Calculations on Rh5AuC4 in P-3m1 with r2SCAN yield a net moment of 0.0 μB per atom. With r2SCAN, we obtain for Rb2Sn2O3 in R-3m, no. 166 a net moment of 0.0 μB per atom. Calculations on AlTiTaO6 in P21212 with r2SCAN yield a net moment of 0.0 μB per atom. With r2SCAN+rVV10, we obtain for MoTcBr7 in P-1, no. 2 (remark: the magnetic order is undecided) a net moment of 0.1 μB per atom. With r2SCAN, we obtain for VCrAl in P-3m1, no. 164 a net moment of 0.3 μB per atom. With r2SCAN+rVV10, we obtain for Zn5Te3Se2 in P21, no. 4 a net moment of 0.0 μB per atom. Calculations on BaIn2 in Imma with r2SCAN yield a net moment of 0.0 μB per atom. Calculations on SbAsSe4 in P-3m1, no. 164 with r2SCAN+rVV10 yield a net moment of 0.0 μB per atom. Calculations on Ag2SiO5 in P4/mmm, no. 123 with r2SCAN yield a net moment of 0.2 μB per atom. Calculations on CaMnSn in P-62m, no. 189 with r2SCAN yield a net moment of 0.0 μB per atom. Calculations on Cu2Mo2Te5 in P1, no. 1 with r2SCAN+rVV10 yield a net moment of 0.0 μB per atom. Calculations on Nb4Mn2Ge in P6/mmm, no. 191 with r2SCAN yield a net moment of 0.0 μB per atom. With r2SCAN, we obtain for CsCl-type MgPd in Pm-3m a net moment of 0.0 μB per atom. With r2SCAN, we obtain for BaCo4N2 in I41/amd, no. 141 (remark: the magnetic order is undecided) a net moment of 1.1 μB per atom. With r2SCAN+rVV10, we obtain for Sn2(PO4)F in P21/c, no. 14 a net moment of 0.0 μB per atom. Calculations on Zr9C in P63/mmc with r2SCAN yield a net moment of 0.0 μB per atom. Calculations on ZrFeAl4 in P4/mmm, no. 123 with r2SCAN (remark: the magnetic order is undecided) yield a net moment of 0.4 μB per atom. Calculations on MgAl2SiN4 in Pc, no. 7 with HSE06 yield a net moment of 0.0 μB per atom. With r2SCAN+rVV10, we obtain for YNbPd2Se5 in P21/c (remark: the magnetic order is undecided) a net moment of 0.0 μB per atom. With r2SCAN+U, we obtain for Sr2CrTiO6 in Fm-3m a net moment of 0.0 μB per atom. With HSE06, we obtain for MnGa(AsO4)2 in C2, no. 5 a net moment of 0.3 μB per atom. Calculations on Bi2Mg9Te6 in C2, no. 5 with rev-vdW-DF2 yield a net moment of 0.0 μB per atom. With r2SCAN+U, we obtain for InVO3 in P2/c, no. 13 a net moment of 0.0 μB per atom. Calculations on HgZnS2 in Pna21, no. 33 with r2SCAN+rVV10 yield a net moment of 0.0 μB per atom. With r2SCAN+U, we obtain for NiAlO2 in C222, no. 21 a net moment of 0.0 μB per atom. Calculations on ScGaN2 in P2/m, no. 10 with r2SCAN yield a net moment of 0.0 μB per atom. Calculations on LiNiCr4S8 in F-43m with r2SCAN yield a net moment of 0.6 μB per atom. Calculations on CaSi2Sb in P2/c, no. 13 with r2SCAN yield a net moment of 0.0 μB per atom. With r2SCAN, we obtain for Ag2Mg2SiO5 in Cc a net moment of 0.0 μB per atom. Calculations on berndtite (SnS2) in P-3m1, no. 164 with r2SCAN+rVV10 yield a net moment of 0.0 μB per atom. With r2SCAN, we obtain for NbWCo in Imma a net moment of 0.0 μB per atom. Calculations on K7Ti7SbTe13 in R3, no. 146 with r2SCAN (remark: the magnetic order is undecided) yield a net moment of 0.2 μB per atom.